Simulation summary

PET-MAD-S 1.6 (machine-learned potential) predicts that h-TiAl2 (biaxially strained by -2% in the (100) plane) has a strain-induced change in total energy of 8.511 meV per atom and an average in-plane stress (σxx + σyy)/2 (tensile > 0) of -4.485 GPa.
PBEsol gives Cd2Zn3S2Te3 (No. 160) (biaxially strained by +1.6% in the (0001) plane) a strain-induced change in total energy of 3.932 meV per atom and an average in-plane stress (σxx + σyy)/2 (tensile > 0) of 1.457 GPa.
r2SCAN+D3(BJ) predicts that pyrite-type SiN2 (+2% strain along the [111] axis, no transverse cell relaxation) has a strain-induced change in total energy of 7.997 meV per atom and an axial stress under uniaxial loading (tensile positive) of 17.48 GPa.
PBEsol predicts that InGaSTe (No. 6) (biaxially strained by +1% in the (001) plane) has a strain-induced change in total energy of 0.707 meV per atom and an average in-plane stress (σxx + σyy)/2 (tensile > 0) of 0.431 GPa.
SevenNet-0 (machine-learned potential) gives CdZn2In2O6 (No. 160) (biaxially strained by -3% in the (11-20) plane) a strain-induced change in total energy of 11.88 meV per atom and an average in-plane stress (σxx + σyy)/2 (tensile > 0) of -4.405 GPa.
MACE-MPA-0 (machine-learned potential) gives AuAg3 (No. 139) (biaxially strained by -3% in the (001) plane) a strain-induced change in total energy of 9.126 meV per atom and an average in-plane stress (σxx + σyy)/2 (tensile > 0) of -2.994 GPa.
PBEsol predicts that AgVF6 (No. 12) (+2% strain along the [010] axis, no transverse cell relaxation) has a strain-induced change in total energy of 0.501 meV per atom and an axial stress under uniaxial loading (tensile positive) of 0.505 GPa.
PET-OMat-S (machine-learned potential) predicts that kotulskite (PdTe) (P63/mmc) (-1.5% uniaxial strain along [0001]) has a strain-induced change in total energy of 1.404 meV per atom and an axial stress under uniaxial loading (tensile positive) of -1.410 GPa.
PBEsol predicts that Ca2Cd3Se4Te (Cm) (+0.75% uniaxial strain along [100]) has a strain-induced change in total energy of 0.323 meV per atom and an axial stress under uniaxial loading (tensile positive) of 0.557 GPa.
vdW-DF-cx predicts that alpha-stannous sulfide (No. 62) (biaxially strained by -2.4% in the (010) plane) (remark: doubtful: it relaxed to a cell whose proportions differ from the given one's by over 8%) has a strain-induced change in total energy of 6.131 meV per atom and an average in-plane stress (σxx + σyy)/2 (tensile > 0) of -1.820 GPa.
MACE-MPA-0 (machine-learned potential) gives silicon(IV) oxide (SiO2) (No. 14) (biaxially strained by -1.5% in the (100) plane) (remark: doubtful: the cells may differ in a second way, such as a distortion that only some of them made, so their differences needn't come from the stated change) a strain-induced change in total energy of 2.382 meV per atom and an average in-plane stress (σxx + σyy)/2 (tensile > 0) of -0.244 GPa.
PBEsol gives Mg2HgZnTe4 (No. 25) (biaxially strained by +1.6% in the (100) plane) a strain-induced change in total energy of 3.521 meV per atom and an average in-plane stress (σxx + σyy)/2 (tensile > 0) of 1.092 GPa.
MACE-MPA-0 (machine-learned potential) predicts that Mg2Y6Ga3Si (No. 107) (biaxially strained by -0.8% in the (001) plane) has a strain-induced change in total energy of 0.403 meV per atom and an average in-plane stress (σxx + σyy)/2 (tensile > 0) of -0.316 GPa.
PBEsol predicts that MgCd2Hg2Te5 (No. 160) (+2% biaxial (0001) strain at constant perpendicular cell length) has a strain-induced change in total energy of 7.679 meV per atom and an average in-plane stress (σxx + σyy)/2 (tensile > 0) of 1.720 GPa.
PBEsol gives SrRu2O6 (P-31m) (+1.6% biaxial strain in the (10-10) plane) a strain-induced change in total energy of 2.567 meV per atom and an average in-plane stress (σxx + σyy)/2 (tensile > 0) of 1.882 GPa.
PET-MAD-S 1.6+D3(BJ) (machine-learned potential) gives Mo2W2Se7S (No. 8) (-1.5% strain along the [001] axis, no transverse cell relaxation) a strain-induced change in total energy of 2.588 meV per atom and an axial stress under uniaxial loading (tensile positive) of -2.767 GPa.
SevenNet-0 (machine-learned potential) predicts that PdRuF6 (No. 148) (biaxially strained by -1% in the (0001) plane) has a strain-induced change in total energy of 0.169 meV per atom and an average in-plane stress (σxx + σyy)/2 (tensile > 0) of -0.202 GPa.
PBEsol predicts that Hg4CdSe2Te3 (No. 44) (biaxially strained by -1% in the (010) plane) has a strain-induced change in total energy of 1.404 meV per atom and an average in-plane stress (σxx + σyy)/2 (tensile > 0) of -0.706 GPa.
PET-MAD-S 1.6 (machine-learned potential) gives Al7P2As3Sb2 (R3m) (+3% biaxial strain in the (10-10) plane, other dimensions held) a strain-induced change in total energy of 20.09 meV per atom and an average in-plane stress (σxx + σyy)/2 (tensile > 0) of 4.250 GPa.
SevenNet-l3i5 (machine-learned potential) predicts that CsAcF4 (P4/mmm) (+3% uniaxial strain along [001]) has a strain-induced change in total energy of 3.447 meV per atom and an axial stress under uniaxial loading (tensile positive) of 1.686 GPa.
SevenNet-l3i5 (machine-learned potential) predicts that MnCuGa (P63/mmc) (+2.4% biaxial strain in the (11-20) plane) has a strain-induced change in total energy of 5.250 meV per atom and an average in-plane stress (σxx + σyy)/2 (tensile > 0) of 2.352 GPa.
PBEsol predicts that Mg2Zn3Te5 (No. 119) (uniaxial [110] strain of +1.5%) has a strain-induced change in total energy of 0.651 meV per atom and an axial stress under uniaxial loading (tensile positive) of 0.473 GPa.
r2SCAN+rVV10+SOC predicts that Li7TaO6 (R3) (-1.2% biaxial strain in the (0001) plane) has a strain-induced change in total energy of 1.621 meV per atom and an average in-plane stress (σxx + σyy)/2 (tensile > 0) of -2.433 GPa.
PET-OMat-S (machine-learned potential) predicts that Fe2CoGe (P4/mmm) (+0.5% biaxial strain in the (100) plane) has a strain-induced change in total energy of 0.205 meV per atom and an average in-plane stress (σxx + σyy)/2 (tensile > 0) of 0.514 GPa.
SevenNet-l3i5+D3(BJ) (machine-learned potential) gives Mg2CdHgTe4 (P3m1) (+2% biaxial strain in the (0001) plane, other dimensions held) a strain-induced change in total energy of 6.674 meV per atom and an average in-plane stress (σxx + σyy)/2 (tensile > 0) of 1.500 GPa.
r2SCAN predicts that high-pressure clinoenstatite (magnesium metasilicate) (No. 15) (biaxially strained by -0.75% in the (001) plane) has a strain-induced change in total energy of 0.862 meV per atom and an average in-plane stress (σxx + σyy)/2 (tensile > 0) of -1.862 GPa.
SevenNet-l3i5 (machine-learned potential) predicts that Pt3Au2Cu (No. 164) (uniaxial [1-100] strain of -1%) has a strain-induced change in total energy of 0.764 meV per atom and an axial stress under uniaxial loading (tensile positive) of -1.547 GPa.
PBEsol predicts that trimagnesium dinitride (Mg3N2) (No. 167) (uniaxial [0001] strain of +0.5%) has a strain-induced change in total energy of 0.149 meV per atom and an axial stress under uniaxial loading (tensile positive) of 0.869 GPa.
HSE06+D3(BJ) gives In2Bi2Se5 (No. 164) (biaxially strained by -3% in the (0001) plane) a strain-induced change in total energy of 13.60 meV per atom and an average in-plane stress (σxx + σyy)/2 (tensile > 0) of -3.232 GPa.
GAM predicts that B3N2P (No. 119) (+1.5% biaxial (110) strain at constant perpendicular cell length) has a strain-induced change in total energy of 6.571 meV per atom and an average in-plane stress (σxx + σyy)/2 (tensile > 0) of 9.495 GPa.
rev-vdW-DF2 gives HfZrS4 (P-3m1) (+2.25% biaxial strain in the (0001) plane) a strain-induced change in total energy of 10.72 meV per atom and an average in-plane stress (σxx + σyy)/2 (tensile > 0) of 3.340 GPa.
r2SCAN gives L12 Pt3Ni (+4.5% shear deformation between [110] and [001]) (remark: doubtful: the cells may be in different spin or electronic states, so their differences needn't come from the stated change) a strain-induced change in total energy of 0.714 meV per atom.